ScCuSe2(001) slab [C2/m, #12], film thickness 11.7 Å by BEEF-vdW -> IP 4.99 eV
Be2ZnTe3(010) slab [Cc, #9], film thickness 18.3 Å by DFT (PBEsol) -> IP 5.16 eV
CsRbIn2O2 [Cm], (010) surface, 3.6 Å film by r2SCAN meta-GGA (remark: doubtful: the cells may differ in a second way, such as a distortion that only some of them made, so their differences needn't come from the stated change) -> IP 3.22 eV
MgCd2SSe2(100) slab [Imm2, #44], film thickness 12.6 Å by r2SCAN meta-GGA -> IP 6.25 eV
Sn4GeS5Se5, nanosheet by HSEsol (remark: doubtful) -> IP 6.88 eV
α-PbO2-type SnO2(110) slab [Pbcn, #60], film thickness 11.0 Å by DFT (PBEsol) -> IP 7.22 eV; vs expt.: SnO2 (P42/mnm): ionisation energy 7.9 eV
ZnTe [R-3m, #166], nanosheet, 1-layer slab by mTASK -> IP 5.25 eV; vs expt.: ZnTe (phase not stated): ionisation energy 5.76 eV (photothreshold)
Cs4RbCuSb2(10-10) slab [R-3m, #166], film thickness 9.1 Å by HSE06 hybrid DFT -> IP 1.50 eV
ScAlN2, (001) film, about 8 Å thick ({100} on the underlying cubic axes), with In for the outermost Sc by r2SCAN meta-GGA -> IP 3.18 eV
InGa3AlSb5(010) slab [Cm, #8], film thickness 6.6 Å by DFT (PBEsol) -> IP 4.72 eV
SrSeO3(001) slab [P2_1/m, #11], film thickness 6.2 Å by DFT (PBEsol) -> IP 5.66 eV
MgV2O2F8, neutral Vac_F (site 2 of 3) in a sheet, supercell size: 26 atoms by DFT (PBEsol) -> IP 6.29 eV